{"compound": "WFe14Al", "space_group": "P4/mmm", "method": "DFT-r2SCAN", "formation energy [eV per atom]": 0.0}
{"compound": "Sc-Rh-Ga compound Sc3RhGa3", "space_group": "C2/m, monoclinic", "method": "DFT-r2SCAN", "formation energy [eV per atom]": -0.8}
{"compound": "Ba11Cd6Sb12 (barium cadmium antimonide)", "space_group": "C2/m, monoclinic", "method": "r2SCAN+rVV10", "formation energy [eV per atom]": -1.0}
{"compound": "V-Mn-Ni compound VMnNi14", "space_group": "P4/mmm, tetragonal", "method": "DFT-r2SCAN", "formation energy [eV per atom]": -0.1}
{"compound": "In2VCl5 (indium vanadium chloride)", "space_group": "Imm2, orthorhombic", "method": "r2SCAN+U+rVV10", "formation energy [eV per atom]": -1.1}
{"compound": "NaLiRhF5 (sodium lithium rhodium fluoride)", "space_group": "C2/c, monoclinic", "method": "DFT-r2SCAN", "formation energy [eV per atom]": -2.5}
{"compound": "Mg-Ag-Sn compound Mg8Ag2Sn", "space_group": "C2/m, monoclinic", "method": "DFT-r2SCAN", "formation energy [eV per atom]": -0.1}
{"compound": "Ti2Fe3Ge", "space_group": "P63/mmc", "method": "DFT-r2SCAN", "formation energy [eV per atom]": -0.4}
{"compound": "Eu2CuAuBi2", "space_group": "P3m1", "method": "r2SCAN+rVV10", "formation energy [eV per atom]": -0.7}
{"compound": "Y-Ni-Sn compound YNi4Sn", "space_group": "F-43m, cubic", "method": "DFT-r2SCAN", "formation energy [eV per atom]": -0.3}
{"compound": "NbVCTe2", "space_group": "P3m1, trigonal", "method": "r2SCAN+rVV10", "formation energy [eV per atom]": -0.5}
{"compound": "Mg3Ir5B2", "space_group": "P4/mbm", "method": "DFT-r2SCAN", "formation energy [eV per atom]": -0.5}